First-principles data

Within r²SCAN, Sn2Ni9Nb (P4/mmm) is found to have a density of states at the Fermi energy including spin-orbit interaction of 0.35 per eV per atom.
Ag5Te4 (P-1) was studied in r²SCAN, where its density of states at the Fermi energy including spin-orbit interaction equals 0.31 per eV per atom.
AuAg (I41/amd) was studied in r²SCAN, where its density of states at the Fermi energy including spin-orbit interaction equals 0.26 per eV per atom.
Pt6TaMg5 (Cmmm) was studied in r²SCAN, where its density of states at the Fermi energy including spin-orbit interaction equals 0.32 per eV per atom and its atomization energy per atom with SOC equals 4.73 eV/atom.
Within r²SCAN, ZnAu2Cu2 (C2/m) is found to have a density of states at the Fermi energy including spin-orbit interaction of 0.29 per eV per atom.
Sn3AuTe2 (I4/mmm) was studied in r2SCAN+rVV10, where its density of states at the Fermi energy including spin-orbit interaction equals 0.38 per eV per atom.
Within r²SCAN, PdIrBaAs2 (I-4m2) is found to have a density of states at the Fermi energy including spin-orbit interaction of 0.66 per eV per atom.
IrCo2Sc4 (R-3m) was studied in r²SCAN, where its density of states at the Fermi energy including spin-orbit interaction equals 0.42 per eV per atom and its atomization energy per atom with SOC equals 4.93 eV/atom.
Ir3MgLa2Sb4 (P-4m2) was studied in r²SCAN, where its density of states at the Fermi energy including spin-orbit interaction equals 0.35 per eV per atom.
Within r²SCAN, LaIrBN (P4/nmm) is found to have a density of states at the Fermi energy including spin-orbit interaction of 0.20 per eV per atom and an atomization energy per atom with SOC of 6.54 eV/atom.
IrRh3La2Ge4 (P-4m2) was studied in r²SCAN, where its density of states at the Fermi energy including spin-orbit interaction equals 0.60 per eV per atom.
Within r²SCAN, Sn4In4Ba3 (Immm) is found to have a density of states at the Fermi energy including spin-orbit interaction of 0.35 per eV per atom.
BiIrY (F-43m) was studied in r2SCAN+rVV10, where its density of states at the Fermi energy including spin-orbit interaction equals 0.90 per eV per atom.
Zr3CoIr (C2/m) was studied in r²SCAN, where its density of states at the Fermi energy including spin-orbit interaction equals 0.88 per eV per atom and its atomization energy per atom with SOC equals 6.00 eV/atom.
MnLiOTe (Pmma) was studied in r²SCAN, where its density of states at the Fermi energy including spin-orbit interaction equals 0.22 per eV per atom.
LaTa6Sn6 (P6/mmm) was studied in r²SCAN, where its density of states at the Fermi energy including spin-orbit interaction equals 0.21 per eV per atom.
Within r²SCAN, Na4AuTl (Fmmm) is found to have a density of states at the Fermi energy including spin-orbit interaction of 0.28 per eV per atom.
Within r²SCAN, SnRu6Nb5 (Immm) is found to have a density of states at the Fermi energy including spin-orbit interaction of 0.84 per eV per atom.
Ga2InIr (Cmcm) was studied in r²SCAN, where its density of states at the Fermi energy including spin-orbit interaction equals 0.29 per eV per atom.
Pt2Sr3Ge2 (Immm) was studied in r²SCAN, where its density of states at the Fermi energy including spin-orbit interaction equals 0.64 per eV per atom.
AuHf3C (Cmcm) was studied in r²SCAN, where its density of states at the Fermi energy including spin-orbit interaction equals 0.42 per eV per atom.
AgPdHfMg (F-43m) was studied in r²SCAN, where its density of states at the Fermi energy including spin-orbit interaction equals 0.56 per eV per atom.
Within r²SCAN, BiRh4La2Sb3 (P-4m2) is found to have a density of states at the Fermi energy including spin-orbit interaction of 0.57 per eV per atom.
Within r²SCAN, Co7Hf (P4/mmm) is found to have a density of states at the Fermi energy including spin-orbit interaction of 0.57 per eV per atom and an atomization energy per atom with SOC of 4.81 eV/atom.
Within r²SCAN, ordered CoSb0.5P0.5 (Pmmn) is found to have a density of states at the Fermi energy including spin-orbit interaction of 0.56 per eV per atom.
Pt2RhCo (Cmmm) was studied in r²SCAN, where its density of states at the Fermi energy including spin-orbit interaction equals 0.82 per eV per atom and its atomization energy per atom with SOC equals 5.15 eV/atom.
Within r2SCAN+rVV10, YTeS (Immm) is found to have a density of states at the Fermi energy including spin-orbit interaction of 0.13 per eV per atom.
Ru5TaHf2Si2 (P4/mbm) was studied in r²SCAN, where its density of states at the Fermi energy including spin-orbit interaction equals 0.34 per eV per atom and its atomization energy per atom with SOC equals 6.71 eV/atom.
Ir3RuZr4 (I4/mmm) was studied in r²SCAN, where its density of states at the Fermi energy including spin-orbit interaction equals 0.57 per eV per atom and its atomization energy per atom with SOC equals 6.77 eV/atom.
Within r²SCAN, In2PtNiBa (P4/nmm) is found to have a density of states at the Fermi energy including spin-orbit interaction of 0.58 per eV per atom.
YAu8Ga2 (C2/m) was studied in r²SCAN, where its density of states at the Fermi energy including spin-orbit interaction equals 0.27 per eV per atom.
Co2NiPt (P4/mmm) was studied in r²SCAN, where its density of states at the Fermi energy including spin-orbit interaction equals 0.69 per eV per atom and its atomization energy per atom with SOC equals 4.84 eV/atom.